Calculated properties

PBEsol ΔSCF on r2SCAN geometries gives Al substituting for Mg in periclase (magnesium monoxide) (charge +1, atom: Mg with 6 O at 2.09 to 2.26 Å, 4.2 Å from the defect) (remark: such values missed their lab check, which had only other elements; the frozen core may make Mg's shifts 10 to 20% too large) a core-level Mg 2p binding-energy shift (relative to the perfect crystal) of 0.48 eV.